{"formula": "Ga dangling bond with N_3 back-bonding and an added Br, near the Si3N4/GaN interface on the polar faces", "case": "in the GaN, 0.6 Å away from interface 1 with Si3N4, gallium face (0001)", "xc": "HSE06 hybrid DFT", "remark": "one site in one model; the site was built around H, so may be tight; a lower structure may be missing; the passivant also bonds to other atoms; not checked against measurements", "binding energy (positive if bound) relative to a free Br atom (charge 0 before and after) [eV]": 2.04, "binding energy (positive if bound) relative to a free Br atom (Fermi level at mid-gap of GaN) [eV]": 1.00}
{"formula": "a bilayer of ZrSSe (Se-Zr-S from the bottom) on ZrSe2 in AbC BaC stacking", "case": "sites lettered from the bottom, anions in capitals, strained to a common lattice", "xc": "rev-vdW-DF2", "remark": "not checked against measurements", "electrostatic potential step (vacuum above minus below) [mV]": -45.3, "interlayer shear mode of rigid layers [cm-1]": 14.4, "interlayer breathing mode of rigid layers [cm-1]": 33.8}
{"formula": "Si(100)-2×1 fully covered by Cl-Si-Si-Cl dimers", "case": "one impact of a neutral 25 eV Xe atom, normal incidence at 0 K, aimed 0.1 Å off the highest Si, the path missing an Cl 1.9 Å above the top by 0.75 Å and a top-level Si by 0.10 Å, when the force on the projectile is largest", "xc": "r²SCAN+rVV10 on r²SCAN geometries", "remark": "not checked against measurements; one trajectory, not a mean", "potential energy (relative to the slab at rest and the projectile far away) [eV]": 6.25}
{"formula": "CoTi", "sg": "Pm-3m", "case": "C migration by the interstitial mechanism", "xc": "r2SCAN meta-GGA", "remark": "not checked against measurements; run without spin, though r2SCAN and PBEsol would make the crystal ferromagnetic; the whole cell distorts at a saddle, so it may depend much on the cell's size; reaching this path from the most stable site may cost more", "migration barrier for diffusion in three dimensions (without zero-point energy) [eV]": 1.22, "migration barrier for diffusion in three dimensions (with zero-point energy) [eV]": 1.18}